DFT results

amorphous phase of Zr$_{2}$Al$_{2}$O$_{7}$, reaction Zr-O + HF → Zr-F + H-O of one molecule with one Zr-O bond, at one 2.22 Å bond picked for a low product, with the attacked Zr bonded to 7 O, and the leaving O to 3 Zr at angles of 87° and 104° to the bond, before the molecule comes
functional: r2SCAN+rVV10
remark: a learned potential made the glass
net atomic charge on the attacked Zr (Bader): 2.69 e
net Bader charge on the departing O: -1.28 e

amorphous phase of ZrO$_{2}$, reaction Zr-O + NH3 → Zr-NH2 + H-O of one molecule with one Zr-O bond, at the saddle point for one 2.03 Å bond chosen for a low-lying saddle, Zr under attack bound to 7 O, departing O bound to 3 Zr at 106° and 110° from the bond
functional: r2SCAN+rVV10
remark: a learned potential made the glass; other bonds change too; the attacked bond doesn't fully break
net atomic charge on the attacked Zr (Bader): 2.64 e
net Bader charge on the departing O: -1.31 e
net Bader charge on the reacting molecule's N: -1.41 e
transferred-H Bader charge: 0.57 e

amorphous phase of ZrSiO$_{4}$, reaction Zr-O + H2O → Zr-OH + H-O of one molecule with one Zr-O bond, at one 2.23 Å bond picked as typical, with the attacked Zr bonded to 7 O, and the leaving O to 4 Zr at angles of 97°, 109° and 140° to the bond, at the transition state
functional: r2SCAN+rVV10
remark: a learned potential made the glass; other bonds change too; the attacked bond doesn't fully break
net atomic charge on the attacked Zr (Bader): 2.72 e
net Bader charge on the departing O: -1.34 e
net Bader charge on the reacting molecule's O: -1.33 e
transferred-H Bader charge: 0.60 e